We ran rev-vdW-DF2 on the band of the C-C stretch of CH bonded to two C and Hf (the lower in wavenumber of 2 such; 2 modes per cell) at the reacting site before the step O-Hf(C5H5)2Cl* + H2O → O-Hf(C5H5)2(OH)* + HCl (earlier: HfCp2Cl2 binds at O-H and loses Cl as HCl) on alpha-cristobalite SiO$_{2}$ (101) surface carrying 4.9 × 10¹⁴ single silanols/cm² (1.6 nm² surface cell) (remark: not checked against measurements) and found that its IR band intensity per simulation cell (electric field along the surface normal) is 1.5 km/mol. We ran LAK ΔSCF on r²SCAN geometries on a Zn atom (with a share of the trapped electrons; neighbours O at 1.91, 2.16 and 2.23 Å; nearest metal Ga at 2.35 Å; 2.37 Å from the defect) at interstitial H (charge -1; as a hydroxyl; nearest metals Ga at 2.2 Å, Zn at 2.4 Å, Zn at 2.5 Å, Ga at 2.5 Å and Zn at 2.6 Å) in amorphous In-Ga-Zn oxide (In:Ga:Zn = 1:2:1) (remark: not checked against measurements; a learned potential made the glass; metals trap two of the electrons, and in HSE06 such forms are almost never as stable as charge +1; includes a lasting rearrangement of the glass; without the cell's charged background, about 0.2 eV higher per unit of positive charge) and found that its ΔBE(Zn 2p) relative to the Zn mean in the defect-free film is -0.38 eV. When bulkward diffusion of N at Ni(111) (ferromagnetic) (weakest-bound atom of a 4.2 atoms/nm² N adlayer (2 per supercell), from its preferred adsorption site to its preferred subsurface site in the top 2.15 Å, others still adsorbed) is calculated with RPBE + harmonic transition-state theory on rescaled rev-vdW-DF2 geometries and vibrations (remark: not checked against measurements; the saddle leads to a state with another adatom moved), the log₁₀(k/s⁻¹) at 200 °C is 0.6, the log₁₀(k/s⁻¹) at 300 °C is 2.8 and the log₁₀(k/s⁻¹) at 400 °C is 4.4. We ran ωB97M-V/SMD//B3LYP-D4 on the first intermediate in the cleavage of the Si–O bond of the SiO$_{2}$ cluster model Si(OH)F$_{2}$-OSiH$_{3}$ by H$_{3}$PO$_{4}$ in aqueous solution (6 further explicit waters, etchant at 1 mol/L, associative path; at this point: adduct) and found that its Wiberg bond index (WBI) for the Si-O bond to the departing group is 0.69, its net atomic charge of the silicon centre from intrinsic atomic orbitals is 1.96 e and its charge of the departing O atom in the intrinsic atomic orbital basis is -1.03 e. When V_Si near the interface of SiO$_{2}$ on a strain-relaxed Si$_{0.75}$Ge$_{0.25}$(001) substrate (1.2 Å into the Si0.75Ge0.25 from interface 1, at a site bonded to 1 Ge + 1 O + 2 Si, Fermi level at the VBM of Si0.75Ge0.25, against Si) is calculated with HISS (remark: one site in one model; includes a wider rearrangement of the stack; the carrier is trapped on other atoms nearby; its rebonding leaves an atom further out short of a bond; not checked against measurements), the ΔE$_{f}$, charge state +1 is 2.79 eV. When substitutional aluminum on the silicon site in zircon (ZrSiO$_{4}$) (charge 0, spin 1/2, about Cs symmetry, nucleus: O with 1 Si at 1.63 Å and 2 Zr at 2.13 to 2.31 Å, 2.8 Å from the atom with the most spin, mean of 2 alike) is calculated with HSE (remark: a lower, rearranged state exists), the ¹⁷O principal hyperfine coupling constant (smallest in magnitude) is 0.42 MHz, the ¹⁷O HFC principal value A$_{ii}$ (second largest in magnitude) is 0.56 MHz, the ¹⁷O A-tensor eigenvalue of largest magnitude is -15.5 MHz and the core-polarisation term of the isotropic ¹⁷O HFCC is 4.21 MHz. We ran RPBE on an individual In atom on the (100) surface of Ir (remark: the same calculation in r2SCAN+rVV10 missed its lab check on metal adatoms) and found that its E$_{b}$ of the adatom relative to the free atom (negative = bound) is -3.526 eV. When the ligand redistribution In(CH$_{3}$)$_{3}$(g) + SiCl(CH$_{3}$)$_{3}$(g) → In(CH$_{3}$)$_{2}$Cl(g) + Si(CH$_{3}$)$_{4}$(g) is calculated with PBE0-D3(BJ)//ωB97X-D3(BJ) (remark: not checked against measurements), the reaction enthalpy ΔH$_{r}$ (298 K) is -51.5 kJ/mol. When a surface Hf atom (bonded to 5 O, and to S of the adsorbate; 1.6 Å below the adsorbate-free surface's top heavy atom) beside adsorbed atomic S on hydroxylated monoclinic HfO$_{2}$($\bar{1}$11) surface (2.3 terminal OH/nm², 2.3 bridging OH/nm²) (adsorption density 0.76 nm⁻²) is calculated with PBEsol ΔSCF on r²SCAN+rVV10 geometries (remark: its lab check passed, but had no case like this; a bond of the surface opens; less sure for a transition metal in a compound), the hafnium 4f7/2 core-electron binding energy shift (ΔCEBE) from the same level in the substrate is -0.02 eV. We ran RPBE on boundary diffusion of Ti in fcc Al along the Σ11 (113)[1$\bar{1}$0] symmetric tilt boundary (remark: the same calculation in r2SCAN missed its lab check) and found that its Q = E$_{f}$ + E$_{m}$ along [1$\bar{1}$0] (E$_{f}$ = 0 if no defect must form) is 1.57 eV and its Q = E$_{f}$ + E$_{m}$ along [33$\bar{2}$] (E$_{f}$ = 0 if no defect must form) is 2.08 eV. We ran HSE06 on r²SCAN geometries on an O atom (bonded to 3 Ga; 2.65 Å from the defect) at an O vacancy holding one H (charge -1; as H on metal; the missing O was bonded to 3 Ga; nearest metals Ga at 1.6 Å, Ga at 1.9 Å, Ga at 2.1 Å, Ga at 3.2 Å and Ga at 3.4 Å) in Ga$_{2}$O$_{3}$ in the amorphous state (remark: such values missed their lab check; a learned potential made the glass; metals trap two of the electrons) and found that its oxygen-17 quadrupolar coupling C_Q is 5.39 MHz. When a surface Cu atom (bonded to H and O, and to Si of the adsorbate; 0.7 Å below the adsorbate-free surface's top heavy atom) beside reacted trisilylamine (split into H8NSi3 (on Cu and O) and H (on Cu)) on pristine Cu$_{2}$O (111) facet (adsorption density 0.81 nm⁻²) is calculated with PBEsol ΔSCF on r²SCAN+rVV10 geometries (remark: its lab check passed, but had no case like this; another termination may be more stable; the surface is metastable, as it has a lower form; other products may be lower; less sure for a transition metal in a compound), the copper 2p3/2 core-electron binding energy shift (ΔCEBE) from the same level in the substrate is 0.59 eV.